First-principles data

Crystal & Symmetry & System & Functional & CBM depth below vacuum [eV] \\
\hline
orthorhombic YRhO3(001) & Pnma & terminated by 2 O, with O beneath, from the bulk band edges & HSE06 hybrid DFT & 3.13 \\
monoclinic barium bismuth oxide(111) & C2/m & O-terminated, with O and O beneath, from the bulk band edges & HSE06 hybrid DFT & 4.33 \\
FeSe2 & Pa-3 & (100) surface, ending in Se over Fe, from the bulk band edges & HSE06 hybrid DFT & 4.43 \\
Ba3NiRu2O9 & P63/mmc & (10-10) surface, ending in half a plane of Ba2Ni2 over O, from the bulk band edges & r2SCAN+U & 2.79 \\
monoclinic Ag2B2SeS3(20-1) & C2 & terminated by half a plane of Se, with B beneath, from the bulk band edges & r2SCAN meta-GGA & 3.60 \\
tetragonal AgPb4O4Cl(001) & P4/n & terminated by half a plane of Cl, with 4 Pb beneath, from the bulk band edges & r2SCAN+rVV10 & 3.22 \\
monoclinic PSe(100) & P2_1/c & Se-terminated, with PSe beneath, from the bulk band edges & r2SCAN+rVV10 & 3.35 \\
CaMg5As4 & P-3m1 & (0001) surface, ending in half a plane of Mg over As, from the bulk band edges & r2SCAN meta-GGA & 2.31 \\
orthorhombic Y2ScN3(010) & Immm & Y2ScN3-terminated, with Y2ScN3 beneath, from the bulk band edges & HSE06 hybrid DFT & 2.71 \\
rhombohedral Ba3Lu4O9(10-11) & R32 & terminated by 2 O, with Ba beneath, from the bulk band edges & HSE06 hybrid DFT & 0.88 \\
rhombohedral YScN2(10-17) & R-3m & terminated by half a plane of Sc, with N beneath, from the bulk band edges & HSE06 hybrid DFT & 2.30 \\
Bi2Cu2O2TeS & P4mm & (101) surface, ending in Te over O, from the bulk band edges & r2SCAN meta-GGA & 4.64 \\
orthorhombic zinc selenite(100) & Pbca & O-terminated, with Se beneath, from the bulk band edges & HSE06 hybrid DFT & 2.47 \\
wurtz-stannite Cu2CdSiSe4(010) & - & terminated by 2 Se, with 2 Cu beneath, from the bulk band edges & HSE06 hybrid DFT & 4.00 \\
KGdS2 & R-3m & (0001) surface, ending in half a plane of K over S, from the bulk band edges & r2SCAN+rVV10 & -0.45 \\
tetragonal Ca4As2S(100) & I-42d & terminated by half a plane of Ca, with 2 S beneath, from the bulk band edges & HSE06 hybrid DFT & 1.32 \\